Calculated properties

When Hg4PbSe2Te3 (I-4m2, tetragonal) is calculated with N12 (remark: doubtful: the gap is so narrow that the bands may be crossed or inverted), the computed smallest direct gap is 0.037 eV.

We ran vdW-DF2 on Hg3CdSe3Te (R3m, rhombohedral) and found that its elastic constant C44 is 7.19 GPa, its Poisson's ratio (Hill average) is 0.382, its longitudinal speed of sound in a polycrystal is 2.643 km/s, its transverse speed of sound in a polycrystal is 1.156 km/s and its elastic Debye temperature is 119.0 K.